Calculated properties

- Mo<sub>2</sub>Ga<sub>2</sub>C (molybdenum gallium carbide) (P6<sub>3</sub>/mmc, No. 194), silicon atom occupying a gallium lattice site, 1 in every 16 substituted: r²SCAN+SOC (remark: doubtful: it includes the strain energy of another functional's geometry) substitution energy 0.0 eV
- FrVTe<sub>2</sub> (francium vanadium telluride) (C2/c, No. 15), (001) surface, film 8.5 angstroms in thickness: HSE06 hybrid DFT ionization potential 4.9 eV